DFT results

r2SCAN+D3(BJ) predicts that the Ag-Cu-Zn compound AgCu3Zn4 in P4/mmm (-1.5% uniaxial strain parallel to [001]) (remark: doubtful: the k-mesh, or the interpolation on it, may be too coarse) has an energy relative to the unstrained structure of 0.702 meV atom⁻¹ and an applied uniaxial stress (σ > 0 for tension) of -0.960 GPa.
DFT (PBEsol) gives MgLaPtIn3 in Pmma (-3% biaxial strain in the (001) plane) a calculated Eg of 0.0 eV.
LAK predicts that MgBeSi2As4 in I-4 has an electron effective mass m* of 0.38 m_0.
HSE06 hybrid DFT predicts that CaBi2TiO6 (calcium bismuth titanium oxide) in R3 has a calculated Eg of 4.1 eV.
DFT (PBEsol) predicts that the La-Pd-In compound La2Pd2In in P4/mbm has a c33 of 110.0 GPa, a c44 of 38.70 GPa, a Poisson's ratio from the Hill-averaged bulk and shear moduli of 0.335, a speed of sound (longitudinal, polycrystalline) of 3.771 km s⁻¹, a shear sound speed (polycrystalline) of 1.877 km s⁻¹ and a Debye temperature from elastic wave velocities of 217.8 K.
DD-PBE0 predicts that AgGaCl3Br in P1 has a calculated Eg of 5.9 eV.
r2SCAN+D3(BJ) gives C18H14O2Se2 in P-1 (-1.5% isotropic strain within the (010) plane) a calculated Eg of 0.6 eV.
rev-vdW-DF2 gives ordered TaTe1.75S0.25 in Pm (+4.5% isotropic strain within the (001) plane) a calculated Eg of 0.0 eV.
DFT (PBEsol) gives ordered Ta0.5Nb0.5C in P-6m2 (pressurized to 10 GPa) (remark: without LO-TO splitting) an ω_max(Γ) of 775 1/cm.
rVV10 gives the V-Ru compound V5Ru3 in P4/mmm (+2.25% isotropic strain within the (001) plane) a calculated Eg of 0.0 eV.
PBE0 gives Ag2ZnSnSTe3 in Cm (+2% biaxial strain in the (001) plane) a calculated Eg of 1.0 eV.
r2SCAN meta-GGA predicts that La2ScAlO6 in P-6m2 has a heat of formation of -3.2 eV/atom.
r2SCAN-L gives the Mn-Ir-Pd compound MnIr3Pd in Imm2 (constrained to the MnCo3Pd lattice) a calculated Eg of 0.0 eV.
DFT (PBEsol) predicts that beta-Li3TaO4 (remark: doubtful) has a hole eff. mass (directional harmonic avg.) of 1.819 m_0.
r2SCAN meta-GGA gives Cd2SbCl in R3m a calculated Eg of 0.0 eV.
r2SCAN meta-GGA gives Hf2Ir2Co2InGa in P-4m2 (+1% isotropic strain within the (001) plane) a strain perpendicular to the (001) plane of -0.711 %.
SG4 gives Na3AuS2 (sodium gold sulfide) in R32 (constrained to the Ag3AuS2 lattice) a hole eff. mass (directional harmonic avg.) of 1.280 m_0.
DFT (PBEsol) predicts that BaSrAu3Ge4As in Pmm2 has a softest optical mode frequency at q = 0 (negative if unstable) of 41.81 1/cm.
PBEsol+SOC gives UPAs in P4/nmm a magnetic moment per atom of 0.3 μB/atom.
r2SCAN meta-GGA predicts that LiMgPt3Si in R3m has a mass per unit volume of 11.38 g/cm^3, a mean nearest-neighbour distance of 2.532 angstrom, a cell parameter a of 5.412 angstrom, a lattice constant c of 11.12 angstrom and an average distance from the Li site to its 16 nearest neighbors of 3.041 angstrom.
DFT (PBEsol) predicts that the Ti-Nb-W-Ru compound TiNbWRu3 in P4mm has a heat of formation of -0.2 eV/atom.
PET-OMAD-S+D3(BJ) (machine-learned potential) predicts that SrRu2O6 (strontium ruthenium oxide) in P-31m ((11-20) plane strained biaxially by +1.5%, remaining dimensions unchanged) has an energy relative to the unstrained structure of 3.948 meV atom⁻¹ and an average in-plane stress (tensile positive) of 3.161 GPa.
DFT (PBEsol) predicts that TiMoCo in Imm2 has a mass per unit volume of 8.239 g/cm^3, a mean nearest-neighbour distance of 2.571 angstrom, a cell parameter a of 2.822 angstrom, a b-axis lattice constant of 3.237 angstrom, a lattice constant c of 8.945 angstrom and an average distance from the Ti site to its 11 nearest neighbors of 2.686 angstrom.
PET-OMat-S (machine-learned potential) predicts that HfTaGe in I4/mmm has a c44 of 68.92 GPa and a Poisson's ratio from the Hill-averaged bulk and shear moduli of 0.300.